{"compound": "isolated Co⁰–Os⁰ atom pair", "system": "lowest potential curve found, separated-atom asymptote set to zero", "method": "scalar-relativistic ωB97M-V", "remark": "not checked against measurements; lacks spin-orbit coupling, which matters here", "interaction energy ΔE_int at 1 Å [eV]": 136.5, "interaction energy ΔE_int at 1.1 Å [eV]": 80.37, "interaction energy ΔE_int at 1.2 Å [eV]": 46.99, "interaction energy ΔE_int at 1.3 Å [eV]": 27.30, "interaction energy ΔE_int at 1.4 Å [eV]": 15.85, "interaction energy ΔE_int at 1.5 Å [eV]": 9.293}